{"compound": "layered hexagonal phase of Al₀.₇₅Sc₀.₂₅N with a lutetium cation fraction of 2.08%, constrained to stay flat", "system": "stress-free, one quasi-random Al35Sc12LuN48 cell", "method": "r2SCAN+rVV10", "remark": "not checked against measurements", "lattice constant a [Å]": 3.408, "lattice constant c [Å]": 4.262}
{"compound": "wurtzite-phase Zn₀.₆₇Mg₀.₃₃O in which selenium occupies 8.33% of the anion positions", "system": "stress-free, one quasi-random Zn32Mg16O44Se4 cell", "method": "r2SCAN", "remark": "not checked against measurements", "lattice constant a [Å]": 3.305, "lattice constant c [Å]": 5.282}